First-principles data

compound	space group	system	functional	remark	result
HfVS4	P-3m1	Ga substituting for V, 1 in 6	HSE06+D3(BJ)	-	density of states within about 0.4 eV of the Fermi energy 0.074 states/eV per atom; spin polarization around the Fermi energy 51.63 %; total spin magnetic moment of the cell 4.037 μB; highest spin magnetic moment among all atomic sites 1.135 μB
ordered Hf0.75Ti0.25S0.5Se1.5	P3m1	neutral missing hafnium atom (site 1 of 3), 48-atom cell, from the pure elements	rVV10	doubtful	ΔEf 6.40 eV
K2NbRuO6	Fm-3m	-	r²SCAN	-	a-axis length 7.859 Å
U2SiGeO7N	P1	close pair	HSE06	doubtful	calculated largest spacing between adjacent energy levels near the Fermi level 0.985 eV
GdLa2O3(10-10) surface	P-3m1	6.1 Å film	SevenNet-l3i5 (machine-learned potential)	-	surface energy per unit area 0.60 J m⁻²
BaPtAl2	R3m	-	r2SCAN+rVV10	-	formation energy per atom -0.76 eV atom⁻¹
ordered PtS0.75Te1.25	P3m1	neutral missing platinum atom (site 4 of 4), 36-atom cell	optB88-vdW	-	density of states within about 0.4 eV of the Fermi energy 0.393 states/eV per atom
Cu11Ga3	Pm	indium substitutional on gallium (site 1 of 2), 1 in 6	r²SCAN	-	substitution energy 0.59 eV